First-principles data

Task: estimate the LAK on r²SCAN geometries result for an O atom (bonded to 3 In and 1 Zn at 2.04 to 2.30 Å) in amorphous InGaZnO4 of low density (5.24 g/cm³) (defect-free, quenched sample 2) (remark: such values missed their lab check; a learned potential made the glass).
Answer: NQCC C_Q for ¹⁷O 3.41 MHz